First-principles data

When a Ga atom (neighbours O at 1.80, 1.81, 1.87 and 1.88 Å; nearest metal Zn at 2.91 Å; 2.34 Å from the defect) at interstitial H (charge +1; as a hydroxyl; nearest metals Ga at 2.3 Å, Ga at 2.7 Å, Zn at 2.7 Å, In at 2.8 Å and Zn at 3.0 Å) in amorphous phase of InGaZnO$_{4}$ (270 K/ps quench) is calculated with r2SCAN (remark: such values missed their lab check; a learned potential made the glass), the quadrupole coupling C_Q of ⁷¹Ga is -10.4 MHz and the field-gradient asymmetry η is 0.51.

We ran r2SCAN ΔSCF on r2SCAN+rVV10 geometries on a C atom (in a molecule with no bond to the surface; bonded to 3 H and N; one of 2 alike) of intact adsorbed SiMe3(NMe2) on amorphous SiO2 with 4.1 OH per nm² (coverage 0.69 per nm²) (remark: not checked against measurements; one small patch, and a learned potential made the glass; the surface is metastable, as it has a lower form) and found that its core-level C 1s binding-energy shift (relative to C bonded to 3 H and N in gaseous SiMe3(NMe2)) is 0.19 eV, its initial-state part of the C 1s shift (relative to C bonded to 3 H and N in gaseous SiMe3(NMe2)) is 0.83 eV and its final-state (screening) part of the C 1s shift (relative to C bonded to 3 H and N in gaseous SiMe3(NMe2)) is -0.64 eV.